Calculated properties

Crystal; Symmetry; Theory; Remark; Formation energy referenced to the Cmcm phases of BaBiCuS3 and SrBiCuS3 [meV/atom]
BaSrBi2Cu2S6; Amm2, No. 38; HSE06; doubtful: it includes the strain energy of another functional's geometry; 2.089